crystal, space group, case, theory, remark, result
KLa2TaO6, "R3, No. 146", "neutral missing O atom (v_O) (3-fold site), 30-atom cell", r2SCAN meta-GGA, "doubtful: the cells may differ in a second way, such as a distortion that only some of them made, so their differences needn't come from the stated change", largest shift of a host atom 0.972 Å
Y3ZnGa2, -, "(110)-oriented film, about 10 Å thick", SG4, -, density of states within about 0.2 eV of the Fermi level 0.719 states/eV per atom
Na2BaFeV2O8, "P-3m1, No. 164", -, PBEsol+DMFT, -, largest lasting moment of a d shell in the paramagnet 3.757 μB; largest instantaneous moment of a d shell 3.800 μB
AgCuF6, R-3, -, SevenNet-0 (machine-learned potential), -, lowest optical phonon at the zone centre (negative if imaginary) 50.88 cm⁻¹